Calculated properties

rhombohedral GaIn₄N₂As₃ (space group R3m, no. 160) by vdW-DF-C09 -> energy of formation -0.06 eV per atom